[r2SCAN] Ca₃Cu₂Zn₂P₄(0001) surface (#164), top layer Zn, then P: displacement of surface zinc atoms away from the middle of the slab = -0.23 angstrom
[r2SCAN] Pr(SO₄)Cl(0 1 0) surface (#14), top layer Pr, then O: surface energy γ = 0.62 J m⁻²